[r²SCAN] GeSi₄C [Imm2, orthorhombic], neutral C on the Si site (C_Si) (next to 1 C), 30-atom cell: average outward displacement of the defect's nearest neighbors = -0.311 angstrom, max. displacement of host atoms = 0.312 angstrom